First-principles data

Formula	Functional	Remark	Dissociation energy at 0 K [eV]
the gas-phase dissociation ZrCl3(StBu)⁺ → ZrCl3 + StBu⁺ (rearranged)	ωB97M-V//ωB97X-D3(BJ)	not checked against measurements	0.99
gas-phase dissociation GeH(vinyl)⁻ → Ge(vinyl)⁻ + H	ωB97M-V//ωB97X-D3(BJ)	not checked against measurements	2.88